First-principles data

Compound  Method  Remark  Result
Mg in Al at 230 °C and +0.4 GPa  DFT (PBEsol)  positive pressure is hydrostatic tension  solute–vacancy exchange barrier 0.434 eV; solute relaxation volume 4.80 Å3; jump attempt frequency 5.43 THz
dilute Sb in Ag (415 °C, −1.4 GPa)  DFT (PBEsol)  positive pressure is hydrostatic tension  solute–vacancy exchange barrier 0.524 eV; solute relaxation volume 6.74 Å3
Ag in Rh at 770 °C  Ours   (LDA)  -  solute–vacancy exchange barrier 1.15 eV; jump attempt frequency 3.61 THz; Q (impurity diffusion) 3.92 eV; log10 of the impurity diffusion coefficient in cm² s⁻¹ -20.38
dilute Sn in Rh (750 °C, −1.3 GPa)  DFT (PBEsol)  positive pressure is hydrostatic tension  solute–vacancy exchange barrier 0.846 eV; jump attempt frequency 2.69 THz
dilute Hf in Cu (400 °C, −0.5 GPa)  VASP (PBE)  positive pressure is hydrostatic tension  solute–vacancy exchange barrier 0.309 eV; solute relaxation volume 11.5 Å3; jump attempt frequency 3.58 THz; log10 of the impurity diffusion coefficient in cm² s⁻¹ -13.90
dilute Zr in Cu (400 °C, −0.5 GPa)  VASP (PBE)  positive pressure is hydrostatic tension  solute–vacancy exchange barrier 0.150 eV; solute relaxation volume 12.9 Å3; jump attempt frequency 4.64 THz
dilute Bi in Ag (415 °C, −0.5 GPa)  VASP (PBE)  positive pressure is hydrostatic tension  solute–vacancy exchange barrier 0.359 eV; jump attempt frequency 1.73 THz; Q (impurity diffusion) 1.23 eV; log10 of the impurity diffusion coefficient in cm² s⁻¹ -11.03
dilute Fe in Al (550 °C, +0.4 GPa)  Ours   (LDA)  positive pressure is hydrostatic tension  solute–vacancy exchange barrier 1.65 eV; jump attempt frequency 3.19 THz; Q (impurity diffusion) 2.40 eV; log10 of the impurity diffusion coefficient in cm² s⁻¹ -16.53
Al in Cu at 600 °C and −0.9 GPa  VASP (PBE)  positive pressure is hydrostatic tension  solute–vacancy exchange barrier 0.588 eV; solute relaxation volume 3.19 Å3; Q (impurity diffusion) 1.91 eV; log10 of the impurity diffusion coefficient in cm² s⁻¹ -12.77
Hf in Rh at 770 °C and +0.2 GPa  DFT (PBEsol)  positive pressure is hydrostatic tension  solute–vacancy exchange barrier 1.03 eV; jump attempt frequency 2.86 THz
Sc in Al at 550 °C and −1.5 GPa  Ours   (LDA)  positive pressure is hydrostatic tension  solute–vacancy exchange barrier 0.821 eV; jump attempt frequency 6.40 THz; Q (impurity diffusion) 1.75 eV; log10 of the impurity diffusion coefficient in cm² s⁻¹ -12.27